First-principles data

Task: estimate the rev-vdW-DF2 result for an ordered monolayer of the alcohol C8H18O (R-OH → RO* + H*, R = octyl, H* on a surface anion) on bare tetragonal SrTiO3(001), TiO2-ended (4.95 molecules per nm², 3 per cell) (remark: this kind of calculation missed its lab check; such changes were mostly too negative).
Answer: coating-induced vacuum level shift without band bending -0.86 eV